Simulation summary

r²SCAN run on a-InGaZnO4 (cooling rate 3 K/ps), In atom (bonded to 6 O; 3.40 Å from the defect) at an O vacancy holding one H (charge -1; as H on metal; the missing O was bonded to 3 Ga; nearest metals Ga at 1.9 Å, Ga at 2.4 Å, Ga at 2.5 Å, Ga at 2.7 Å and Zn at 3.4 Å) (remark: such values missed their lab check, which had only other elements; a learned potential made the glass; it may ionize in a larger cell; metals trap two of the electrons, and in HSE06 such forms are almost never as stable as charge +1) finished: nuclear quadrupole interaction constant C_Q(¹¹⁵In) = -213 MHz, η (EFG) = 0.77
r2SCAN with semicore states run on amorphous InGaZnO_x (In/Ga/Zn molar ratio 2/1/1), In atom (bonded to 5 O at 2.11 to 2.24 Å) (the higher in coupling of 2 such), melt-quench model no. 2, without defects (remark: such values missed their lab check, which had only other elements; a learned potential made the glass) finished: nuclear quadrupole interaction constant C_Q(¹¹⁵In) = 252 MHz
LAK on r2SCAN geometries run on amorphous In2O3, In atom (with a share of the trapped electrons; neighbours O at 2.17, 2.25, 2.26 and 2.33 Å; nearest metal In at 3.12 Å; 1.92 Å from the defect) at an O vacancy (charge 0; the missing O was bonded to 3 In; nearest metals In at 1.9 Å, In at 2.4 Å, In at 3.1 Å, In at 3.7 Å and In at 3.8 Å) (remark: such values missed their lab check, which had only other elements; a learned potential made the glass; the structure isn't a minimum in HSE06; it may ionize in a larger cell; includes a lasting rearrangement of the glass) finished: nuclear quadrupole interaction constant C_Q(¹¹⁵In) = 170 MHz, η (EFG) = 0.81
r²SCAN run on amorphous InGaZnO_x (In/Ga/Zn molar ratio 1/2/1), In atom (bonded to 5 O; 3.81 Å from the defect) at an O vacancy (charge +2; the missing O was bonded to 2 Ga and 1 Zn; nearest metals Zn at 2.2 Å, Ga at 2.3 Å, Ga at 2.3 Å, Ga at 3.0 Å and Ga at 3.2 Å) (remark: such values missed their lab check, which had only other elements; a learned potential made the glass; the sign means little, as η is near 1) finished: nuclear quadrupole interaction constant C_Q(¹¹⁵In) = -267 MHz, η (EFG) = 0.97
LAK on r2SCAN geometries run on amorphous InGaZnO_x (In/Ga/Zn molar ratio 10/1/1), In atom (bonded to 5 O; to 6 O without the defect; 3.63 Å from the defect) at interstitial H (charge -1; as H on metal; nearest metals In at 1.7 Å, In at 2.2 Å, Zn at 2.3 Å, Zn at 3.4 Å and In at 3.5 Å) (remark: such values missed their lab check, which had only other elements; a learned potential made the glass; usually not the lowest form at this charge; includes a lasting rearrangement of the glass) finished: nuclear quadrupole interaction constant C_Q(¹¹⁵In) = 225 MHz